Computed values

Task: estimate the DFT-r2SCAN result for triclinic AgSnF6 (silver tin fluoride) in P-1.
Answer: E_f -2.2 eV per atom

Task: estimate the DFT-r2SCAN result for tetragonal lithium scandium tetrafluoride in I41/a.
Answer: compression modulus 101 GPa